Relaxed structures from a DFT study of the aqueous equilibrium [CuBr(H2O)4]⁺ + Br⁻ ⇌ [CuBr2(H2O)3] + H2O

They can include metastable forms and fragments. Learned potentials proposed many of the starting structures.

A dissolved species (2 Br, 1 Cu, 6 H and 3 O atoms, doublet), relaxed in B3LYP-D4 in a continuum of water:
12
pbc="F F F"
Cu -0.079 0.115 0.631
Br 1.588 1.917 0.763
Br -1.85 -1.541 1.025
O 1.277 -1.17 1.434
O 0.378 -0.506 -1.548
O -1.497 1.499 0.168
H -2.245 1.125 -0.329
H 1.104 -2.095 1.19
H 0.693 0.24 -2.083
H -0.411 -0.826 -2.014
H 2.186 -0.978 1.142
H -1.144 2.222 -0.379

A dissolved species (2 Br, 1 Cu, 4 H and 2 O atoms, doublet), relaxed in B3LYP-D4 in a continuum of water:
9
pbc="F F F"
Cu -0.633 -0.256 -0.368
Br -1.364 -2.485 -0.865
Br -2.469 0.927 -1.356
O 0.745 -0.989 0.966
O 0.457 1.479 -0.271
H 0.82 -1.958 0.922
H -0.079 2.262 -0.484
H 1.651 -0.647 0.867
H 0.872 1.666 0.59

A dissolved species (2 Br, 1 Cu, 8 H and 4 O atoms, doublet), relaxed in B3LYP-D4 in a continuum of water:
15
pbc="F F F"
Cu -0.121 0.092 0.095
Br -0.898 0.589 -2.21
Br 0.707 -0.411 2.375
O 2.165 0.619 -0.635
O 0.118 -1.888 -0.417
O -2.408 -0.37 0.759
O -0.412 2.056 0.62
H 0.239 2.349 1.281
H 2.795 0.017 -0.209
H -2.875 -0.693 -0.028
H 0.852 -2.297 0.074
H -0.298 2.647 -0.143
H -2.422 -1.118 1.376
H 0.336 -1.994 -1.358
H 2.22 0.403 -1.579

A dissolved species (2 Br, 1 Cu, 6 H and 3 O atoms, doublet), relaxed in B3LYP-D4 in a continuum of water:
12
pbc="F F F"
Cu -0.57 0.122 0.247
Br -0.417 2.563 0.01
Br -1.151 -2.215 0.731
O -1.764 0.054 -1.402
O 1.378 -0.345 -0.91
O 0.274 0.273 2.095
H 1.807 -1.156 -0.594
H -1.521 0.719 -2.069
H 0.721 -0.541 2.382
H -1.737 -0.807 -1.854
H 0.937 0.983 2.153
H 2.045 0.35 -0.789

A dissolved species with 12 outer waters (2 Br, 1 Cu, 30 H and 15 O atoms, doublet), relaxed in B3LYP-D4 in a continuum of water:
48
pbc="F F F"
Cu -1.974 -0.223 1.239
Br -3.148 1.99 0.889
Br -1.997 -2.593 2.162
O -2.91 -0.912 -0.368
O 0.034 -0.12 0.225
O -1.154 0.482 2.903
H 0.373 -1.045 0.21
H -2.928 -0.279 -1.125
H -0.463 -0.143 3.254
H -2.607 -1.789 -0.739
H -0.661 1.338 2.729
H 0.755 0.393 0.667
O 2.283 0.982 1.382
H 2.792 1.302 0.598
H 2.594 0.073 1.588
O 0.192 -2.394 -2.546
H 0.604 -2.722 -3.359
H 0.095 -1.415 -2.651
O 0.63 -1.331 3.851
H 1.388 -1.452 3.231
H 0.026 -2.063 3.628
O 0.843 -2.758 0.118
H 0.025 -3.088 0.531
H 0.691 -2.777 -0.855
O -0.412 3.786 0.078
H -1.259 3.299 0.085
H 0.095 3.415 -0.681
O -0.171 0.343 -2.41
H -0.104 0.215 -1.426
H -1.116 0.565 -2.55
O 2.626 -1.695 1.948
H 2.12 -2.161 1.244
H 3.41 -2.236 2.123
O 1.084 2.74 -2.039
H 1.11 3.294 -2.835
H 0.632 1.9 -2.308
O 0.387 2.629 2.475
H 0.126 3.098 1.647
H 1.155 2.082 2.193
O -2.214 -3.217 -1.519
H -1.349 -3.018 -1.95
H -2.014 -3.888 -0.848
O -2.899 0.98 -2.358
H -3.592 0.976 -3.037
H -3.112 1.725 -1.767
O 3.462 2.034 -0.855
H 2.648 2.296 -1.352
H 3.903 1.382 -1.42

A dissolved species with 12 outer waters (2 Br, 1 Cu, 32 H and 16 O atoms, doublet), relaxed in B3LYP-D4 in a continuum of water:
51
pbc="F F F"
Cu 0.214 1.072 0.476
Br 0.462 1.344 -2.067
Br 1.498 0.82 2.655
O 4.01 1.195 0.342
O 0.132 -0.899 0.342
O -1.974 1.101 0.89
O 0.327 3.034 0.672
H 1.236 3.33 0.381
H 3.403 0.943 1.065
H -2.417 0.949 0.023
H 1.003 -1.312 0.57
H -0.331 3.512 0.094
H -2.212 0.32 1.46
H -0.105 -1.266 -0.553
H 3.868 0.513 -0.339
O -3.152 -1.957 -2.081
H -3.191 -0.985 -1.927
H -3.512 -2.355 -1.274
O -3.143 3.519 1.44
H -2.778 2.604 1.349
H -4.102 3.421 1.335
O -1.6 4.344 -0.656
H -2.284 4.126 0.026
H -1.884 3.879 -1.458
O -2.608 -0.986 2.492
H -3.068 -1.675 1.988
H -1.772 -1.417 2.811
O -0.428 -1.894 -2.096
H -1.409 -2.041 -2.123
H -0.288 -1.057 -2.574
O 3.113 -0.823 -1.68
H 2.373 -0.204 -1.836
H 2.818 -1.658 -2.122
O 2.579 -2.022 0.739
H 3.017 -1.55 1.465
H 2.892 -1.588 -0.093
O 2.826 3.66 -0.088
H 2.827 3.88 -1.032
H 3.29 2.788 -0.029
O -2.897 0.78 -1.688
H -3.545 1.415 -2.032
H -2.046 1.025 -2.102
O -0.254 -2.028 3.419
H 0.332 -1.265 3.251
H 0.092 -2.737 2.825
O 1.986 -3.126 -2.701
H 2.164 -3.863 -2.097
H 1.065 -2.847 -2.496
O 0.77 -3.938 1.665
H 1.491 -3.397 1.278
H 1.216 -4.683 2.096
